Relaxed structures from a DFT study of Zn on In's site next to a vacancy of O in In2O3 (Ia-3)

They can include metastable forms and reference structures, such as a clean host or a free molecule. Learned potentials proposed many of the starting structures, and made any amorphous part.

A periodic cell (In63O95Zn, charge +1), relaxed in HSE06:
159
Lattice="-10.1395 0 10.1395 -10.1395 0 -10.1395 0 -10.1395 -10.1395" pbc="T T T"
In -10.414 -10.078 -17.669
O -8.9 -9.023 -16.748
O -11.682 -8.942 -16.303
In -10.128 -7.582 -15.533
In -7.572 -9.794 -15.176
O -13.645 -8.936 -14.097
O -9.018 -8.572 -14.012
O -11.26 -6.632 -14.016
O -6.25 -9.03 -13.625
In -14.864 -10.132 -12.675
In -12.68 -7.598 -12.67
In -7.598 -7.611 -12.669
In -10.482 -5.081 -12.692
In -4.688 -10.123 -12.634
O -11.337 -9.027 -11.72
O -8.946 -6.187 -11.704
O -3.973 -8.535 -11.362
O -8.577 -8.949 -11.256
O -14.092 -8.572 -11.333
O -6.179 -6.644 -11.332
O -11.229 -3.509 -11.321
O -11.706 -6.251 -11.246
In -10.139 -7.608 -10.486
Zn -2.638 -9.626 -10.267
In -12.676 -9.8 -10.146
In -7.57 -5.458 -10.145
In -12.681 -4.715 -10.139
In -9.949 -2.696 -9.896
In -15.216 -7.611 -9.801
In -5.057 -7.622 -9.788
O -16.792 -8.957 -9.019
O -6.653 -8.948 -9.028
O -1.175 -8.85 -8.994
O -11.263 -8.572 -8.954
O -3.485 -6.271 -9.015
O -13.65 -6.246 -9.02
O -8.507 -3.925 -8.991
O -9.033 -6.627 -8.942
O -14.061 -3.497 -8.895
O -14.027 -9.024 -8.58
O -3.889 -9.032 -8.582
O -16.424 -6.195 -8.582
O -6.251 -6.2 -8.565
O -11.302 -3.782 -8.587
O -9.116 -1.168 -8.635
In -15.559 -10.136 -7.599
In -2.551 -7.662 -7.625
In -17.739 -7.6 -7.602
In -12.678 -7.608 -7.612
In -7.602 -7.609 -7.604
In -14.9 -5.106 -7.587
In -9.783 -5.069 -7.588
In -4.718 -5.079 -7.596
In -7.597 -2.538 -7.576
In -12.725 -2.669 -7.453
O -1.202 -6.224 -6.66
O -11.348 -6.142 -6.667
O -13.996 -1.142 -6.653
O -8.948 -9.02 -6.645
O -16.417 -3.96 -6.639
O -6.261 -3.957 -6.619
O -11.265 -1.554 -6.392
O -16.317 -8.573 -6.259
O -6.184 -8.576 -6.264
O -14.092 -6.652 -6.265
O -3.945 -6.646 -6.258
O -9.031 -3.488 -6.264
O -11.702 -8.928 -6.19
O -18.718 -6.265 -6.193
O -8.574 -6.255 -6.181
O -3.5 -3.874 -6.183
O -6.645 -1.195 -6.185
O -13.701 -3.923 -6.109
In -10.136 -7.6 -5.422
In -15.252 -2.525 -5.398
In -5.056 -2.534 -5.391
In -7.602 -9.79 -5.076
In -2.537 -5.415 -5.074
In -17.756 -4.735 -5.071
In -7.594 -4.728 -5.053
In -12.694 -0.326 -5.077
In -12.674 -5.443 -5.043
In -15.203 -7.614 -4.715
In -5.075 -7.595 -4.724
In -10.127 -2.533 -4.726
O -13.634 -8.942 -3.961
O -16.776 -6.269 -3.955
O -11.696 -3.862 -3.979
O -8.566 -1.197 -3.951
O -9.016 -8.563 -3.889
O -11.243 -6.622 -3.885
O -6.628 -6.257 -3.944
O -1.576 -3.871 -3.935
O -16.328 -3.515 -3.876
O -6.173 -3.498 -3.862
O -14.098 -1.558 -3.89
O -3.949 -1.553 -3.833
O -11.328 -1.112 -3.569
O -6.263 -9.022 -3.502
O -14.014 -6.189 -3.499
O -3.873 -6.172 -3.489
O -19.087 -3.955 -3.509
O -8.935 -3.952 -3.5
In -9.809 -10.118 -2.557
In -17.725 -2.53 -2.568
In -12.679 -2.538 -2.551
In -12.664 -7.601 -2.533
In -7.606 -7.601 -2.538
In -15.554 -5.079 -2.532
In -10.472 -5.071 -2.525
In -5.402 -5.057 -2.513
In -7.584 -2.535 -2.518
In -2.515 -2.49 -2.499
In -9.796 0 -2.541
O -11.331 -8.997 -1.605
O -8.95 -6.203 -1.559
O -14.019 -3.954 -1.571
O -16.393 -1.119 -1.569
O -3.86 -3.918 -1.537
O -6.223 -1.112 -1.549
O -6.185 -6.637 -1.191
O -11.258 -3.495 -1.21
O -19.134 -1.574 -1.226
O -9.017 -1.567 -1.2
O -8.573 -8.96 -1.127
O -11.698 -6.262 -1.101
O -16.789 -3.878 -1.118
O -6.615 -3.87 -1.094
O -13.641 -1.198 -1.128
O -3.379 -1.16 -0.975
In -10.176 -7.669 -0.34
In -15.221 -2.54 -0.347
In -5.028 -2.495 -0.316
In -7.626 -5.424 -0.015
In -12.68 -4.726 -0.002
In -17.745 -0.336 -0.025
In -7.605 -0.347 0.001
In -10.146 -2.537 0.338
O -8.591 -3.901 1.11
O -11.712 -1.192 1.113
O -9.076 -6.693 1.198
O -14.114 -3.498 1.196
O -16.391 -1.565 1.191
O -6.19 -1.577 1.203
O -11.347 -3.949 1.561
O -8.952 -1.128 1.561
In -9.817 -5.083 2.522
In -12.681 -2.53 2.533
In -7.618 -2.546 2.529
In -10.484 0 2.53
In -5.41 0 2.516
O -14.028 -1.115 3.518
O -9.038 -3.514 3.869
O -11.265 -1.557 3.874
O -6.631 -1.193 3.946
In -12.673 -0.334 5.072
In -10.147 -2.538 5.407
O -8.574 -1.19 6.172
O -11.327 -1.115 6.628

A periodic cell (In63O95Zn, charge +1), relaxed in DD-r2SCAN (23.2% exact exchange):
159
Lattice="-10.079 0 10.079 -10.079 0 -10.079 0 -10.079 -10.079" pbc="T T T"
In -10.35 -10.018 -17.562
O -8.842 -8.971 -16.648
O -11.61 -8.886 -16.203
In -10.065 -7.537 -15.439
In -7.524 -9.735 -15.083
O -13.563 -8.878 -14.015
O -8.966 -8.52 -13.925
O -11.189 -6.593 -13.929
O -6.213 -8.978 -13.541
In -14.776 -10.07 -12.599
In -4.657 -10.062 -12.556
In -12.604 -7.551 -12.594
In -7.551 -7.565 -12.591
In -10.417 -5.05 -12.617
O -11.271 -8.975 -11.649
O -8.89 -6.146 -11.633
O -14.011 -8.519 -11.267
O -3.95 -8.484 -11.294
O -6.137 -6.603 -11.265
O -11.16 -3.489 -11.257
O -8.525 -8.893 -11.185
O -11.635 -6.216 -11.175
In -10.077 -7.562 -10.422
Zn -2.619 -9.568 -10.202
In -12.6 -9.74 -10.085
In -7.524 -5.423 -10.083
In -12.604 -4.688 -10.078
In -9.891 -2.677 -9.84
In -15.125 -7.564 -9.743
In -5.025 -7.575 -9.73
O -16.691 -8.899 -8.967
O -6.611 -8.891 -8.977
O -13.568 -6.21 -8.968
O -3.462 -6.235 -8.964
O -1.163 -8.793 -8.938
O -11.193 -8.519 -8.897
O -8.982 -6.587 -8.886
O -8.454 -3.898 -8.939
O -13.98 -3.477 -8.84
O -9.056 -1.159 -8.584
O -13.941 -8.972 -8.528
O -3.859 -8.982 -8.533
O -16.327 -6.153 -8.531
O -6.215 -6.159 -8.513
O -11.235 -3.757 -8.537
In -15.464 -10.075 -7.553
In -10.421 -10.077 -7.564
In -5.375 -10.077 -7.578
In -17.631 -7.553 -7.555
In -12.603 -7.561 -7.566
In -7.556 -7.562 -7.558
In -2.532 -7.614 -7.581
In -4.689 -5.048 -7.55
In -14.811 -5.073 -7.541
In -9.725 -5.036 -7.544
In -7.551 -2.521 -7.531
In -12.649 -2.648 -7.412
O -8.892 -8.967 -6.605
O -1.195 -6.184 -6.62
O -11.283 -6.1 -6.629
O -16.322 -3.938 -6.599
O -6.224 -3.935 -6.579
O -13.91 -1.131 -6.614
O -11.194 -1.546 -6.353
O -16.215 -8.52 -6.223
O -6.142 -8.523 -6.229
O -14.011 -6.611 -6.229
O -3.922 -6.607 -6.224
O -18.605 -6.229 -6.152
O -8.98 -3.465 -6.229
O -11.632 -8.871 -6.15
O -8.523 -6.217 -6.142
O -13.619 -3.895 -6.071
O -3.478 -3.847 -6.142
O -6.604 -1.189 -6.145
In -10.075 -7.552 -5.388
In -15.16 -2.509 -5.365
In -5.025 -2.518 -5.357
In -7.557 -9.73 -5.046
In -12.599 -5.408 -5.013
In -2.52 -5.382 -5.044
In -17.649 -4.706 -5.04
In -7.549 -4.698 -5.023
In -12.618 -0.321 -5.046
In -15.111 -7.567 -4.686
In -5.044 -7.548 -4.696
In -10.067 -2.516 -4.699
O -11.627 -3.836 -3.958
O -13.55 -8.886 -3.938
O -8.965 -8.51 -3.863
O -11.173 -6.582 -3.859
O -16.676 -6.233 -3.933
O -6.589 -6.22 -3.923
O -1.566 -3.846 -3.914
O -16.226 -3.493 -3.851
O -14.016 -1.547 -3.864
O -8.514 -1.191 -3.93
O -6.134 -3.476 -3.836
O -3.927 -1.543 -3.806
O -6.228 -8.969 -3.481
O -13.927 -6.148 -3.476
O -3.847 -6.131 -3.469
O -18.97 -3.932 -3.487
O -8.88 -3.929 -3.478
O -11.263 -1.101 -3.545
In -17.618 -2.512 -2.553
In -9.751 -10.057 -2.541
In -12.588 -7.555 -2.517
In -7.561 -7.554 -2.522
In -15.46 -5.047 -2.516
In -10.409 -5.039 -2.51
In -5.369 -5.026 -2.498
In -12.603 -2.521 -2.535
In -7.538 -2.519 -2.502
In -2.499 -2.475 -2.483
In -9.737 0 -2.525
O -11.268 -8.948 -1.592
O -13.934 -3.93 -1.561
O -16.298 -1.107 -1.559
O -8.895 -6.162 -1.549
O -3.834 -3.896 -1.528
O -6.185 -1.103 -1.539
O -6.145 -6.596 -1.186
O -11.189 -3.472 -1.204
O -19.023 -1.561 -1.223
O -8.964 -1.557 -1.194
O -8.522 -8.902 -1.117
O -11.628 -6.225 -1.091
O -16.69 -3.85 -1.108
O -6.575 -3.844 -1.082
O -13.56 -1.191 -1.117
O -3.353 -1.156 -0.96
In -10.116 -7.621 -0.336
In -15.13 -2.522 -0.343
In -4.998 -2.48 -0.312
In -7.58 -5.39 -0.013
In -12.604 -4.696 -0.001
In -17.64 -0.331 -0.023
In -7.557 -0.344 0.001
In -10.085 -2.52 0.336
O -8.539 -3.874 1.102
O -11.642 -1.186 1.104
O -9.024 -6.652 1.195
O -14.032 -3.475 1.192
O -16.289 -1.554 1.186
O -6.15 -1.567 1.199
O -11.281 -3.927 1.552
O -8.896 -1.116 1.553
In -9.758 -5.051 2.508
In -12.605 -2.514 2.518
In -7.573 -2.528 2.515
O -13.941 -1.105 3.498
O -8.987 -3.491 3.845
O -11.193 -1.546 3.849
O -6.592 -1.186 3.926
In -12.596 -0.331 5.042
In -10.086 -2.521 5.375
O -8.523 -1.183 6.132
O -11.261 -1.105 6.589
